First-principles data

Compound, Space group, Theory, Remark, Result
Mn2Al2Ge, P-3m1, HSE06, -, DOS within ~0.2 eV of EF 0.360 states/eV per atom; spin polarization near the Fermi level -17.23 %; largest atomic spin magnetic moment 3.946 μ_B
CuO₆ScSi₂, "R32, no. 155", r²SCAN, -, minimum optical phonon frequency ω_min at the Γ point (imaginary modes negative) -136.5 cm⁻¹
Mn₆Nb₂TaV₃, "Cmmm, no. 65", GGA-PBEsol, doubtful: it relaxed to a cell whose proportions differ from the given one's by over 8%, E_form -0.2 eV/atom
AlNbO₄, "P2₁2₁2, no. 18", GW (G0W0 from r2SCAN), -, calculated energy band gap 3.8 eV